DFT results

CsLuMnSe3 (space group Cmcm) was studied in r2SCAN+rVV10, where its me* along c equals 1.3 m₀, its electron mass parallel to the a-axis equals 2.0 m₀ and its electron effective mass me* along the b direction equals 22 m₀.
CsTl2MnCl5 (space group I4/mcm) was studied in r2SCAN+U+rVV10, where its conduction-band effective mass parallel to the ab plane equals 0.69 m₀ and its me* along c equals 1.6 m₀.
Within r2SCAN+rVV10, C8H10N2 (space group P2_1/c) is found to have an electron effective mass along a direction 3° from [101] of 0.79 m₀, an electron effective mass along a direction 16° from [10−1] of 5.4 m₀ and an electron effective mass me* along the b direction of 10 m₀.
Within r2SCAN, Ca(AsF3)(AsF6)2 (space group P2_12_12_1) is found to have an electron mass parallel to the a-axis of 1.8 m₀, an electron effective mass me* along the b direction of 4.9 m₀ and a me* along c of 5.1 m₀.
Y2CdCl8 (space group C2/m) was studied in r2SCAN+rVV10, where its electron effective mass me* along the b direction equals 0.88 m₀, its electron effective mass me* at 3° from c equals 7.3 m₀ and its electron effective mass m* along a direction tilted 3° from the reciprocal axis a* equals 9.8 m₀.
Au2S (digold sulfide) (space group Cmcm) was studied in r2SCAN, where its electron mass parallel to the a-axis equals 0.10 m₀, its me* along c equals 0.44 m₀ and its electron effective mass me* along the b direction equals 0.75 m₀.
KLa2CuSe4 (space group Cmcm) was studied in r2SCAN+rVV10, where its electron mass parallel to the a-axis equals 0.39 m₀, its electron effective mass me* along the b direction equals 0.94 m₀ and its me* along c equals 2.7 m₀.
C20H14BrClN2O2 (space group P-1) was studied in r2SCAN+rVV10, where its electron effective mass along a direction 13° from [1−10] equals 33 m₀ and its electron effective mass along a direction 21° from [100] equals 40 m₀.